First-principles data

When Ga4GeSb2Te (space group I-42m) is calculated with AMSET without the carriers' screening of phonons (r²SCAN's bands fitted to HSE06's, with spin-orbit coupling), the AMSET best-axis power factor S²σ at optimal hole doping at 600 K is 39.2 μW/(cm K²) and the σ (p = 10¹⁹ cm⁻³, 600 K, AMSET) is 216 S/cm.